DFT results

Rh2TiY (P4/mmm)
functional: PBEsol+SOC
D(E) averaged from about 0.2 eV below to about 0.2 eV above E_F: 0.865 states/eV per atom

IrMo3 (Pm-3n)
functional: DFT (r2SCAN)
D(E) averaged from about 0.2 eV below to about 0.2 eV above E_F: 1.136 states/eV per atom
Voigt–Reuss–Hill shear modulus: 118.4 GPa
E_Hill: 314.0 GPa
elastic modulus C11: 539.4 GPa
elastic modulus C12: 182.1 GPa
elastic modulus C44: 89.34 GPa

BaCuPt (P-6m2)
functional: DFT (r2SCAN)
D(E) averaged from about 0.2 eV below to about 0.2 eV above E_F: 0.361 states/eV per atom
average band velocity magnitude at E_F: 6.435 10⁵ m/s
direction-averaged Drude plasma frequency: 4.018 eV
ħω_p,ab: 4.546 eV
intraband plasma energy for polarisation parallel to the c axis: 2.666 eV
direction-averaged resistivity scaling figure of merit (ρ_0λ): 19.92 10⁻¹⁶ Ω m²

ordered Zr0.5Ti0.5N (P-3m1)
functional: DFT-PBEsol
D(E) averaged from about 0.2 eV below to about 0.2 eV above E_F: 0.335 states/eV per atom

MoIr5 (Cmmm)
functional: DFT (LDA)
D(E) averaged from about 0.2 eV below to about 0.2 eV above E_F: 0.730 states/eV per atom

CuHfIr (Cmcm)
functional: HSEsol+SOC
D(E) averaged from about 0.2 eV below to about 0.2 eV above E_F: 0.447 states/eV per atom

lithium borocarbide (P-6m2)
functional: MN15-L
D(E) averaged from about 0.2 eV below to about 0.2 eV above E_F: 0.038 states/eV per atom

C2N2NbW3 (Pmm2)
functional: LDA (VWN)
D(E) averaged from about 0.2 eV below to about 0.2 eV above E_F: 0.259 states/eV per atom

VIr2Rh (P4/mmm), -1% biaxial strain in the (110) plane
functional: r2SCAN+SOC
D(E) averaged from about 0.2 eV below to about 0.2 eV above E_F: 0.482 states/eV per atom
average band velocity magnitude at E_F: 5.142 10⁵ m/s
strain-induced change in total energy: 6.166 meV/atom
mean in-plane stress (negative in compression): -7.360 GPa

V2MoRu (Fm-3m)
functional: WC
D(E) averaged from about 0.2 eV below to about 0.2 eV above E_F: 0.529 states/eV per atom

Ag2GeLaSi (I4mm), biaxially strained by +1.2% in the (001) plane
functional: DFT (LDA)
D(E) averaged from about 0.2 eV below to about 0.2 eV above E_F: 0.280 states/eV per atom

PdTi5 (Cmmm), under uniaxial strain of +3% in the [100] direction
functional: DFT-PBEsol
D(E) averaged from about 0.2 eV below to about 0.2 eV above E_F: 1.425 states/eV per atom
strain-induced change in total energy: 1.837 meV/atom
σ (uniaxial, tension positive): 1.585 GPa